Computed values

Task: estimate the hybrid DFT (HSE06) result for In6PNAs4 (Pmm2) (remark: doubtful: the step to a band edge, which was taken from another method's bands, may not hold here).
Answer: calculated energy band gap 0.0 eV

Q: What does DFT (PBEsol) give for TiBaPCl (R3m, no. 160) (on the lattice of BaHfPCl)?
A: The calculated energy band gap is 0.0 eV.

Q: What does DFT (r2SCAN) give for W<sub>3</sub>Ge<sub>2</sub>Si<sub>4</sub> (I4/mmm, no. 139)?
A: The calculated energy band gap is 0.0 eV.

Q: What does DFT (PBE) give for MoMn (Pm-3m, no. 221)?
A: The calculated energy band gap is 0.0 eV.

Q: What does GFN1-xTB (tight binding) give for Si<sub>6</sub>CGe<sub>5</sub> (P3m1, no. 156) (+1.6% biaxial strain in the (0001) plane, other dimensions held)?
A: The calculated energy band gap is 0.0 eV.

Q: What does DFT (PBEsol) give for a 2D slab of SnPbGeTe<sub>4</sub>?
A: The calculated energy band gap is 0.0 eV.

Task: estimate the hybrid DFT (HSE06) result for Ti<sub>2</sub>CaPbO<sub>6</sub> (P4/mmm, no. 123).
Answer: calculated energy band gap 2.7 eV

Q: What does optB88-vdW give for L12 FeNi3 (Pm-3m) (+0.5% uniaxial strain along [001])?
A: The calculated energy band gap is 0.0 eV.

Task: estimate the DFT (PBEsol) result for GeCSe<sub>4</sub> (C2/m, no. 12).
Answer: calculated energy band gap 0.4 eV

Q: What does DFT (PBE) give for Al<sub>2</sub>TaZr<sub>3</sub>C<sub>2</sub> (P3m1, no. 156) (+1.5% uniaxial strain along [0001], other dimensions held)?
A: The calculated energy band gap is 0.0 eV.

Q: What does r2SCANh give for ZrAl<sub>2</sub>PbO<sub>6</sub> (R32, no. 155) (on the lattice of BaAl2ZrO6)?
A: The calculated energy band gap is 3.4 eV.

Q: What does PBE+D3(BJ) give for Cd<sub>5</sub>Cu<sub>2</sub> (P6<sub>3</sub>/mmc, no. 194) (+0.75% uniaxial strain along [0001])?
A: The calculated energy band gap is 0.0 eV.